DFT results

theta-Al<sub>2</sub>O<sub>3</sub>, Pd hopping between interstitial positions, path: the lowest for long-range travel along one line, charge +2 by r²SCAN (remark: a rival form or path lies close; not checked against measurements) => migration volume (positive if pressure raises the barrier) 4.1 Å³, slope of the migration barrier with tensile biaxial strain in the (001) plane -268 meV/%, slope of the migration barrier with tensile strain under uniaxial stress along [100] -88 meV/%
Si2N2O [Cmc21], Sb migration by the interstitial mechanism, path: the lowest for long-range travel along one line, charge -1 by HSE (remark: a rival form or path lies close; not checked against measurements) => migration volume (positive if pressure raises the barrier) 7.8 Å³, slope of the migration barrier with tensile biaxial strain in the (001) plane -119 meV/%, slope of the migration barrier with tensile strain under uniaxial stress along [100] 18 meV/%
zinc-blende AsGa [F-43m, #216], Be hopping between interstitial positions, path: the lowest for long-range travel, charge +2 by HSE (remark: the same calculation in r2SCAN missed its lab check) => migration volume (positive if pressure raises the barrier) -0.8 Å³, slope of the migration barrier with tensile biaxial strain in the (001) plane (minimum over orientations) -4 meV/%, slope of the migration barrier with tensile biaxial strain in the (001) plane (maximum over orientations) 8 meV/%, slope of the migration barrier with tensile strain under uniaxial stress along [110] (minimum over orientations) -20 meV/%, slope of the migration barrier with tensile strain under uniaxial stress along [110] (maximum over orientations) 18 meV/%
Pt [Fm-3m], Re migration by the vacancy mechanism, path: the lowest for long-range travel, on Pt's site, paired with a vacancy of Pt by RPBE (remark: the same calculation in PBEsol missed its lab check) => migration volume (positive if pressure raises the barrier) 4.9 Å³, slope of the migration barrier with tensile biaxial strain in the (111) plane (minimum over orientations) -96 meV/%, slope of the migration barrier with tensile biaxial strain in the (111) plane (maximum over orientations) -8 meV/%, slope of the migration barrier with tensile strain under uniaxial stress along [100] (minimum over orientations) -109 meV/%, slope of the migration barrier with tensile strain under uniaxial stress along [100] (maximum over orientations) 37 meV/%
cubic NZr, Zr-vacancy-assisted migration of Zr-site Ni, path: the lowest for long-range travel by GGA-PBEsol (remark: a rival form or path lies close; not checked against measurements) => migration volume (positive if pressure raises the barrier) 5.0 Å³, slope of the migration barrier with tensile biaxial strain in the (001) plane (minimum over orientations) -166 meV/%, slope of the migration barrier with tensile biaxial strain in the (001) plane (maximum over orientations) -111 meV/%, slope of the migration barrier with tensile strain under uniaxial stress along [100] (minimum over orientations) -78 meV/%, slope of the migration barrier with tensile strain under uniaxial stress along [100] (maximum over orientations) -32 meV/%
ZB InP, C hopping between interstitial positions, path: the lowest for long-range travel, charge 0 by GGA-PBEsol (remark: a change of spin could lower the barrier; the same calculation in r2SCAN missed its lab check) => migration volume (positive if pressure raises the barrier) -0.7 Å³, slope of the migration barrier with tensile biaxial strain in the (001) plane (minimum over orientations) -32 meV/%, slope of the migration barrier with tensile biaxial strain in the (001) plane (maximum over orientations) 72 meV/%, slope of the migration barrier with tensile strain under uniaxial stress along [110] (minimum over orientations) -45 meV/%, slope of the migration barrier with tensile strain under uniaxial stress along [110] (maximum over orientations) 36 meV/%
fcc Au, Au-vacancy-assisted migration of Au-site Zn, path: the lowest for long-range travel by RPBE (remark: a rival form or path lies close; the same calculation in PBEsol missed its lab check) => migration volume (positive if pressure raises the barrier) 2.6 Å³, slope of the migration barrier with tensile biaxial strain in the (111) plane (minimum over orientations) -23 meV/%, slope of the migration barrier with tensile biaxial strain in the (111) plane (maximum over orientations) 5 meV/%, slope of the migration barrier with tensile strain under uniaxial stress along [100] (minimum over orientations) -30 meV/%, slope of the migration barrier with tensile strain under uniaxial stress along [100] (maximum over orientations) 13 meV/%
Cu<sub>2</sub>O [Pn-3m, #224], N hopping between interstitial positions, path: the lowest for long-range travel, charge +1 by HSE (remark: a rival form or path lies close; not checked against measurements) => migration volume (positive if pressure raises the barrier) -3.9 Å³
cubic O<sub>3</sub>Y<sub>2</sub> [Ia-3, #206], Cl hopping between interstitial positions, path: the lowest for long-range travel, charge +1 by r²SCAN (remark: a rival form or path lies close; not checked against measurements) => migration volume (positive if pressure raises the barrier) -1.7 Å³, slope of the migration barrier with tensile biaxial strain in the (001) plane (minimum over orientations) -13 meV/%, slope of the migration barrier with tensile biaxial strain in the (001) plane (maximum over orientations) 49 meV/%, slope of the migration barrier with tensile strain under uniaxial stress along [110] (minimum over orientations) -30 meV/%, slope of the migration barrier with tensile strain under uniaxial stress along [110] (maximum over orientations) 60 meV/%
zinc-blende SZn [F-43m, #216], Mg hopping between interstitial positions, path: the lowest for long-range travel, charge +2 by HSE (remark: a rival form or path lies close; not checked against measurements) => migration volume (positive if pressure raises the barrier) 2.6 Å³, slope of the migration barrier with tensile biaxial strain in the (001) plane -10 meV/%, slope of the migration barrier with tensile strain under uniaxial stress along [110] (minimum over orientations) -22 meV/%, slope of the migration barrier with tensile strain under uniaxial stress along [110] (maximum over orientations) 12 meV/%
bixbyite O<sub>3</sub>Sc<sub>2</sub>, Sc-vacancy-assisted migration of Sc-site Y, path: the lowest for long-range travel along one line, charge -3 by HSE (remark: a rival form or path lies close; not checked against measurements) => migration volume (positive if pressure raises the barrier) 0.7 Å³, slope of the migration barrier with tensile biaxial strain in the (001) plane (minimum over orientations) -140 meV/%, slope of the migration barrier with tensile biaxial strain in the (001) plane (maximum over orientations) 112 meV/%, slope of the migration barrier with tensile strain under uniaxial stress along [110] (minimum over orientations) -131 meV/%, slope of the migration barrier with tensile strain under uniaxial stress along [110] (maximum over orientations) 75 meV/%
zinc-blende GaSb, B hopping between interstitial positions, path: the lowest for long-range travel, charge +1 by GGA-PBEsol (remark: a rival form or path lies close; not checked against measurements) => migration volume (positive if pressure raises the barrier) 12.9 Å³, slope of the migration barrier with tensile biaxial strain in the (001) plane (minimum over orientations) -66 meV/%, slope of the migration barrier with tensile biaxial strain in the (001) plane (maximum over orientations) 8 meV/%, slope of the migration barrier with tensile strain under uniaxial stress along [110] (minimum over orientations) -65 meV/%, slope of the migration barrier with tensile strain under uniaxial stress along [110] (maximum over orientations) 11 meV/%
alpha-quartz GeO2 [P3121], S migration by the interstitial mechanism, path: the lowest for long-range travel, charge +2 by GGA-PBEsol (remark: a rival form or path lies close; not checked against measurements) => migration volume (positive if pressure raises the barrier) -5.1 Å³, slope of the migration barrier with tensile biaxial strain in the (001) plane 1 meV/%, slope of the migration barrier with tensile strain under uniaxial stress along [100] (minimum over orientations) -24 meV/%, slope of the migration barrier with tensile strain under uniaxial stress along [100] (maximum over orientations) 14 meV/%